{"compound": "Hf5Sc2N3", "space_group": "R-3m", "method": "PET-MAD-S 1.6 (machine-learned potential)", "E_f [eV atom⁻¹]": -1.14}